| compound | system | method | remark | result |
|---|---|---|---|---|
| clean RuAl(110) surface | O atom (bonded to S, and to Ru of the surface) of intact adsorbed SOCl2, surface concentration Γ = 1.00 nm⁻² | r2SCAN ΔSCF on r2SCAN+rVV10 geometries | not checked against measurements; partly dissociated, with a bond stretched by over 18%; at best metastable, as a reacted form is lower | ΔBE(O 1s) vs. O bonded to S in SOCl2(g) (adsorbate-free surface work function Φ added) -3.54 eV; ΔBE_initial(O 1s) vs. O bonded to S in SOCl2(g), with Φ of the adsorbate-free surface added -0.26 eV; electronic relaxation part of the work-function-corrected oxygen 1s XPS shift vs. O attached to S in SOCl2 vapour (Φ of the adsorbate-free surface added) -3.28 eV |
| germanium (Ge) | O_Ge center, at the measured lattice, charge 0, atom: O with 2 Ge at 1.85 Å, part of the defect | PBEsol ΔSCF on r2SCAN geometries | such values missed their lab check; one k-point can split like atoms by about 0.3 eV | O 1s core-level binding energy shift relative to interstitial O in charge state 0 0.02 eV |
| amorphous In-Ga oxide (In:Ga = 1:2) | O atom (of a hydroxyl; neighbours Ga at 1.97 Å (which has 5 O), Ga at 1.99 Å (6 O); H at 0.970 Å; 0.97 Å from the defect) at interstitial H (charge +1; as a hydroxyl; nearest metals Ga at 2.5 Å, Ga at 2.5 Å, Ga at 2.7 Å, Ga at 3.3 Å and Ga at 3.5 Å) | LAK ΔSCF on r2SCAN geometries | a learned potential made the glass; without the cell's charged background, about 0.2 eV higher per unit of positive charge | O 1s XPS binding energy shift vs. the mean over O atoms in the defect-free film 1.72 eV |
| amorphous ternary oxide containing indium and gallium in a mole ratio of 1 to 5 | O atom (of a hydroxyl; neighbours Ga at 1.85 Å (which has 4 O), Ga at 1.97 Å (5 O); H at 1.019 Å; 1.02 Å from the defect) at interstitial H (charge -1; as a hydroxyl; nearest metals Ga at 2.5 Å, Ga at 2.5 Å, Ga at 2.7 Å, Ga at 3.0 Å and Ga at 3.1 Å) | LAK ΔSCF on r2SCAN geometries | a learned potential made the glass; metals trap two of the electrons, and in HSE06 such forms are almost never as stable as charge +1; includes a lasting rearrangement of the glass; without the cell's charged background, about 0.2 eV higher per unit of positive charge | O 1s XPS binding energy shift vs. the mean over O atoms in the defect-free film 0.73 eV |